Rb4NaNp3Se8 (R-3m)
functional: r²SCAN+rVV10
magnetization M: 0.62 μB per atom

tetragonal SrIrAl6 (No. 123)
functional: r2SCAN
R(450 nm): 49 %
R(550 nm): 47 %
R(633 nm): 52 %
R(650 nm): 55 %